{"compound": "GaBr2I", "space_group": "P-1", "system": "at 6 GPa", "method": "BEEF-vdW", "remark": "without LO-TO splitting", "highest zone-center phonon [cm-1]": 310}
{"compound": "Cs3Ag3Sb2", "space_group": "R-3m", "method": "PET-OMat-S (machine-learned potential)", "formation energy [eV/atom]": -0.36}
{"compound": "Cs3AuCl2", "space_group": "I4/mmm", "method": "r2SCAN meta-GGA", "calculated band gap [eV]": 2.98}
{"compound": "WNbSi2", "space_group": "P4mm", "method": "DFT (PBEsol)", "lowest optical phonon at the zone centre (negative if imaginary) [cm⁻¹]": 162.5, "resistivity from phonons at 300 K (in the basal plane) [μΩ cm]": 21.18, "resistivity from phonons at 300 K (along c) [μΩ cm]": 89.78, "electron-phonon coupling constant λ": 0.561, "electrons' mean free path at 300 K [nm]": 6.000}
{"compound": "Pt2Au", "space_group": "I4/mmm", "system": "on the lattice of Pt2Pd", "method": "r2SCAN meta-GGA", "resistivity at 300 K [μΩ cm]": 8.4}
{"compound": "TiW2N3", "space_group": "P63mc", "method": "TM", "density of states within about 0.4 eV of the Fermi level [states/eV per atom]": 0.527}
{"compound": "Ta2Nb2Pt", "space_group": "Cm", "method": "HSE06 hybrid DFT", "bulk modulus [GPa]": 214}
{"compound": "YCoNiB2", "space_group": "I-4m2", "method": "r2SCAN+rVV10", "volume [Å³/atom]": 11.6}